First-principles data

monoclinic Au4 Cs1 Mn1 Zn3 (space group #8) | r²SCAN | volumetric mass density: 9.88 g/cm³ | atomisation energy per atom: 2.71 eV per atom | DOS at the Fermi level: 0.37 per eV per atom
hexagonal Ac3 Te3 Y2 (space group #193) | r²SCAN+rVV10 | volumetric mass density: 7.95 g/cm³ | ΔE vs. competing phases: 206 meV/atom | atomisation energy per atom: 4.58 eV per atom | DOS at the Fermi level: 0.52 per eV per atom
orthorhombic Co1 Cs2 F6 V1 (space group #51) | r²SCAN+U | volumetric mass density: 4.46 g/cm³ | ΔE vs. competing phases: 93 meV/atom
monoclinic La1 Mn1 N4 Sr1 (space group #11) | r²SCAN | volumetric mass density: 5.11 g/cm³ | ΔE vs. competing phases: 71 meV/atom | atomisation energy per atom: 4.92 eV per atom
hexagonal yttrium nitride (space group #194) | GGA-PBE | volumetric mass density: 4.95 g/cm³ | ΔE vs. competing phases: 88 meV/atom | atomisation energy per atom: 6.35 eV per atom [observed: YN (Fm-3m): density = 5.89 g/cm³ (X-ray density), cohesive energy = 1197 kJ/mol (heats of formation)]
rhombohedral Fe3 La3 Mn2 O12 (space group #146) | r²SCAN | volumetric mass density: 6.39 g/cm³ | ΔE vs. competing phases: 55 meV/atom | atomisation energy per atom: 5.89 eV per atom
tetragonal N2 Sb1 Zr2 (space group #139) | r²SCAN+rVV10 | volumetric mass density: 6.24 g/cm³ | atomisation energy per atom: 6.28 eV per atom | DOS at the Fermi level: 0.12 per eV per atom
orthorhombic Ir3 Sc2 Si2 (space group #55) | r²SCAN | volumetric mass density: 10.95 g/cm³ | ΔE vs. competing phases: 80 meV/atom | atomisation energy per atom: 6.59 eV per atom | DOS at the Fermi level: 0.69 per eV per atom
trigonal H6 Mg1 Sr2 (space group #164) | r²SCAN | volumetric mass density: 3.15 g/cm³ | ΔE vs. competing phases: 5 meV/atom | atomisation energy per atom: 2.69 eV per atom
hexagonal lanthanum bromide | r²SCAN+rVV10 | volumetric mass density: 5.08 g/cm³ | atomisation energy per atom: 4.47 eV per atom [observed: density = 5.1 g/cm³, cohesive energy = 4.32 eV per atom (heats of formation)]
hexagonal Al3 Zr4 (space group #191) | GGA-PBE | volumetric mass density: 5.34 g/cm³ | ΔE vs. competing phases: -40 meV/atom | atomisation energy per atom: 5.48 eV per atom | DOS at the Fermi level: 0.55 per eV per atom [observed: density = 5.3 g/cm³ (given as specific gravity)]
rhombohedral ordered CaCd0.5Zn1.5 (space group #166) | r²SCAN | volumetric mass density: 5.12 g/cm³ | ΔE vs. competing phases: 58 meV/atom | DOS at the Fermi level: 0.49 per eV per atom
triclinic Al2 B4 Ca2 O11 (space group #2) | r²SCAN | volumetric mass density: 3.19 g/cm³ | ΔE vs. competing phases: 27 meV/atom | atomisation energy per atom: 6.55 eV per atom
orthorhombic Br7 Mn1 W1 Zn1 (space group #20) | r²SCAN+U+rVV10 | volumetric mass density: 4.94 g/cm³
half-Heusler ThRhSb | r²SCAN | volumetric mass density: 10.07 g/cm³ | ΔE vs. competing phases: -118 meV/atom | atomisation energy per atom: 5.82 eV per atom
triclinic ordered Se2I0.5Br0.5 (space group #1) | rev-vdW-DF2 | volumetric mass density: 4.97 g/cm³ | ΔE vs. competing phases: 32 meV/atom
orthorhombic B2 Be1 C2 Gd2 (space group #65) | r²SCAN | volumetric mass density: 6.65 g/cm³ | ΔE vs. competing phases: 55 meV/atom | atomisation energy per atom: 6.07 eV per atom | DOS at the Fermi level: 0.30 per eV per atom
LiMn3VN4 (space group P-43m) | r²SCAN+rVV10 | volumetric mass density: 4.83 g/cm³ | ΔE vs. competing phases: 225 meV/atom | atomisation energy per atom: 4.65 eV per atom
monoclinic La2 Li1 O6 Sb1 (space group #14) | r²SCAN | volumetric mass density: 6.48 g/cm³ | ΔE vs. competing phases: -11 meV/atom | atomisation energy per atom: 5.77 eV per atom
PdO2 (space group P63mc) | optB86b-vdW | volumetric mass density: 6.60 g/cm³ | ΔE vs. competing phases: 15 meV/atom [observed: PdO2 (rutile, P42/mnm): density = 7.44 g/cm³ (powder, pycnometric)]
rhombohedral Au1 O2 Sc1 (space group #166) | r²SCAN | volumetric mass density: 8.24 g/cm³ | ΔE vs. competing phases: 18 meV/atom | atomisation energy per atom: 5.71 eV per atom
C2N2S2 (space group C2) | r²SCAN+D4 | volumetric mass density: 1.60 g/cm³ | ΔE vs. competing phases: 576 meV/atom
monoclinic Cu1 Ga1 O6 Pr2 (space group #14) | HSE | volumetric mass density: 7.32 g/cm³
monoclinic F7 Gd2 Rb1 (space group #12) | GGA-PBE | volumetric mass density: 6.00 g/cm³ | ΔE vs. competing phases: 81 meV/atom | atomisation energy per atom: 5.37 eV per atom
LiFeS2 (space group I-42d) | r²SCAN | volumetric mass density: 2.67 g/cm³ | ΔE vs. competing phases: -27 meV/atom | atomisation energy per atom: 3.99 eV per atom
rhombohedral ordered Mg0.5Cd0.5Se (space group #160) | r²SCAN+rVV10 | volumetric mass density: 4.50 g/cm³ | ΔE vs. competing phases: 15 meV/atom | atomisation energy per atom: 3.22 eV per atom
tetragonal Ni1 Pd1 S2 (space group #84) | GGA-PBE | volumetric mass density: 5.87 g/cm³ | atomisation energy per atom: 4.01 eV per atom | DOS at the Fermi level: 0.05 per eV per atom
BN (space group F-43m) | GGA-PBE | volumetric mass density: 3.46 g/cm³ | atomisation energy per atom: 6.94 eV per atom [observed: density = 3480 kg/m³ (cubic (β)), cohesive energy = 6.7 eV per atom (zincblende)]
GdRe4GeSi (space group Cmmm) | r²SCAN | volumetric mass density: 14.56 g/cm³ | ΔE vs. competing phases: 23 meV/atom | atomisation energy per atom: 6.48 eV per atom | DOS at the Fermi level: 0.53 per eV per atom
pyrochlore bismuth ruthenate | GGA-PBEsol | volumetric mass density: 9.03 g/cm³ | DOS at the Fermi level: 0.17 per eV per atom
RuBe (space group Pm-3m) | r²SCAN | volumetric mass density: 8.60 g/cm³ | atomisation energy per atom: 5.20 eV per atom | DOS at the Fermi level: 0.89 per eV per atom
triclinic As1 F1 O2 (space group #2) | r²SCAN+D4 | volumetric mass density: 3.93 g/cm³ | ΔE vs. competing phases: -27 meV/atom